Simulation summary

Zn-decorated Σ3 (112)[1-10] coherent twin boundary of bcc Mo, Mo-site substitution, solute areal density 1.37 nm⁻² by LAK + Landauer transport (remark: the same calculation in r2SCAN missed its lab check on pure metals' clean boundaries; may not be converged) => ΔRA relative to the clean boundary 0.088 fΩ m², RA 0.764 fΩ m², mean electron reflection probability 46.8 %, area-normalized Landauer conductance 0.6129 ×10¹⁵ S/m²
fluorine interstitial at the Σ75 asymmetric grain boundary (3 -4 0)/(2 -11 10) in face-centered cubic copper, misorientation angle 52.2°, site no. 21 of 62 in order of increasing energy from a machine-learning potential, 1.04 solutes per nm² by r2SCAN + Landauer transport (remark: this method missed its lab check on pure metals' clean boundaries; the solute changed the boundary's structure; may depend on the cell's size) => ΔRA relative to the clean boundary 0.049 fΩ m², RA 0.245 fΩ m², mean electron reflection probability 22.2 %, area-normalized Landauer conductance 0.9085 ×10¹⁵ S/m²
hcp Ru asymmetric 70° GB (10 -6 -4 1)/(8 -6 -2 -9) with interstitial H, site no. 36 of 112 in order of increasing energy from a machine-learning potential, 0.99 solutes per nm² by r2SCAN + Landauer transport (remark: this method missed its lab check on pure metals' clean boundaries) => ΔRA relative to the clean boundary 0.006 fΩ m², RA 0.765 fΩ m², R̄ (incident from (10 -6 -4 1) grain) 51.8 %, R̄ (incident from (8 -6 -2 -9) grain) 57.6 %, area-normalized Landauer conductance 0.7148 ×10¹⁵ S/m²
Σ3 (112)[1-10] symmetric tilt grain boundary of CsCl-structured RuAl with substitutional Cl on Al sites, areal solute density 4.59 atoms/nm² by r2SCAN + Landauer transport (remark: this method missed its lab check on pure metals' clean boundaries; may not be converged) => ΔRA relative to the clean boundary 0.733 fΩ m², RA 1.39 fΩ m², mean electron reflection probability 65.5 %, area-normalized Landauer conductance 0.4718 ×10¹⁵ S/m²
fcc Rh Σ11 (113)[1-10] symmetric tilt GB with F at the boundary, Rh-site substitution, solute areal density 2.78 nm⁻² by LAK + Landauer transport (remark: the same calculation in r2SCAN missed its lab check on pure metals' clean boundaries) => ΔRA relative to the clean boundary 0.136 fΩ m², RA 0.322 fΩ m², mean electron reflection probability 43.4 %, area-normalized Landauer conductance 1.349 ×10¹⁵ S/m²
substitutional Al on the Ni site at the 52.2° Σ75 (3 -4 0)/(2 -11 10) asymmetric grain boundary in CsCl-type NiAl, lowest-energy of the configurations sampled, 6.5 antisite atoms nm⁻² by r2SCAN + Landauer transport (remark: this method missed its lab check on pure metals' clean boundaries; includes any change in the boundary's own structure; may depend on the cell's size; may not be converged) => ΔRA relative to the clean boundary 0.259 fΩ m²
fcc Ir Σ11 (113)[1-10] symmetric tilt GB with F at the boundary, Ir-site substitution, solute areal density 1.17 nm⁻² by r2SCAN + Landauer transport (remark: this method missed its lab check on pure metals' clean boundaries) => ΔRA relative to the clean boundary 0.080 fΩ m², RA 0.366 fΩ m², mean electron reflection probability 42.7 %, area-normalized Landauer conductance 1.166 ×10¹⁵ S/m²